Computed values

## CaLaPtAg (space group Amm2, No. 38)
DFT (r2SCAN) results
plasma frequency: 3.73 eV
rms Fermi velocity: 4.58 ×10⁵ m/s
resistivity times mean free path: 17.1 ×10⁻¹⁶ Ω m²
lowest plasma frequency: 3.17 eV
highest plasma frequency: 4.06 eV
resistivity times mean free path along best axis: 14.8 ×10⁻¹⁶ Ω m²